First-principles data

In the lab, undoped SiC (8H, P63mc) shows a band gap of 2.86 eV (indirect, exciton gap). Within HSE, a Br substitutional on C (site 3 of 4) in 8H-carborundum (x_Br = 3.12%) is found to have a calculated largest spacing between adjacent energy levels near the Fermi level of 1.819 eV and a calculated HOMO-LUMO gap of 0.000 eV.
A (10-10)-oriented surface of Ti6MnP2 (P-62m) (11.7-Å-thick slab) was studied in GGA-PBEsol, where its net magnetic moment μ equals 0.11 μB per atom.
A (001)-oriented surface of IrRh8 (I4/mmm) (3.8-Å-thick slab) was studied in HSE, where its calculated bandgap equals 0.00 eV.
Within LAK, a neutral Te-on-S antisite defect (next to 2 Mo and 1 Re) in MoReS2Te2 (Imm2) (cell size N_atoms = 24) is found to have a mean density of states in a window of roughly ±0.4 eV centred on EF of 0.401 states/eV per atom.
Ir4Co (R-3m) was studied in GGA-PBEsol, where its lowest optical phonon frequency at Γ (imaginary shown as negative) equals 72.87 cm⁻¹.
A neutral H interstitial in W3VS5Se3 (P3m1) (36-atom cell) was studied in DFT-LDA, where its mean density of states in a window of roughly ±0.4 eV centred on EF equals 0.169 states/eV per atom, its net spin magnetisation per cell equals 0.002 Bohr magnetons and its maximum local spin moment equals 0.001 Bohr magnetons.
Within r²SCAN, AuAg2S2 (I4/mmm) is found to have a volume of 20.8 Å³ per atom.
Within GGA-PBEsol, an Y substitutional on Au in tetra-auricupride (AuCu) (1 in every 16 substituted) is found to have a substitution energy E_sub of -0.84 eV.
A Sb substitutional on Po in Cs2PoCl2Br4 (I4/mmm) (1 in every 4 substituted) was studied in GGA-PBEsol, where its net spin magnetisation per cell equals 1 Bohr magnetons and its maximum local spin moment equals 0.177 Bohr magnetons.
A Cd substitutional on Al in cubic Laves phase lanthanum dialuminide (1 in every 32 substituted) was studied in r²SCAN, where its mean density of states in a window of roughly ±0.4 eV centred on EF equals 0.516 states/eV per atom.
Within HSE, Mg2CdS2Se (Cmc21) is found to have a volume of 24.7 Å³ per atom.
Sr3Au6Zn3Al2Ga (F222) was studied in GGA-PBEsol, where its mean density of states in a window of roughly ±0.4 eV centred on EF equals 0.463 states/eV per atom and its ΔH_mix relative to SrAu2ZnGa (I-4m2) and SrAu2ZnAl (I-4m2) equals -0.913 meV atom⁻¹.
Nb4Ru8Li3In (Pm-3m) was studied in GGA-PBEsol, where its volume equals 14.3 Å³ per atom.
SnPtTa4S12 (P-1) was studied in SOGGA (remark: doubtful: it includes the strain energy of another functional's geometry), where its ΔH_mix relative to PtTa2S6 (C2/m) and SnTa2S6 (C2/m) equals 3.389 meV atom⁻¹.
Within r²SCAN, Ru2IrRhCo5Pt (Cm) (remark: doubtful: it includes the strain energy of another functional's geometry) is found to have a ΔH_mix relative to Ru2Ir2Co5Pt (C2/m) and Ru2Rh2Co5Pt (C2/m) of 0.474 meV atom⁻¹.
Within GGA-PBEsol, a (11-20)-oriented surface of SrZnBiH (P3m1) (9.0-Å-thick slab) is found to have an electron affinity (EA) of 3.00 eV.
The (100) surface of WCrB (Immm) (6.1 Å film) was studied in GGA-PBEsol, where its electron work function equals 4.48 eV.
Within AM05, Se substituting for Sb (site 2 of 2) in In3AlAs2Sb2 (P3m1) (1 in 8) (remark: doubtful: it includes the strain energy of another functional's geometry) is found to have a substitution energy E_sub of -0.51 eV.
FeAlGe (P4/nmm) was studied in r²SCAN, where its volume equals 14.1 Å³ per atom.
Within HSE, a (001)-oriented surface of TiIrGe (Pnma) (14.7-Å-thick slab) (remark: doubtful: it includes the strain energy of another functional's geometry) is found to have a γ_surf of 2.32 J/m^2.
A W substitutional on Ge in GeCu2O4 (Fddd) (1 in every 4 substituted) was studied in r²SCAN, where its lattice parameter a equals 7.972 angstrom, its unit-cell edge length b equals 7.958 angstrom, its length of lattice vector c equals 9.905 angstrom, its average nearest-neighbor distance at the 4-coordinate dopant site equals 1.798 angstrom and its lattice volume change on a per-atom basis equals 3.581 %.
Within DFT-LDA, Bi substituting for Fe in Cu3FeS4 (I-42m) (1 in 4) is found to have a mean density of states in a window of roughly ±0.4 eV centred on EF of 0.614 states/eV per atom, a spin polarisation in the vicinity of the Fermi level of 14.94 %, a net spin magnetisation per cell of 8.876 Bohr magnetons and a maximum local spin moment of 2.871 Bohr magnetons.
Within EAM (force field), PtAg (P-3m1) is found to have a volume of 15.8 Å³ per atom.
Zr6RuInSi (P-6) was studied in r2SCAN-L, where its mean density of states in a window of roughly ±0.4 eV centred on EF equals 1.084 states/eV per atom and its ΔH_mix relative to Zr6RuSi2 (P-62m) and Zr6RuIn2 (P-62m) equals -9.849 meV atom⁻¹.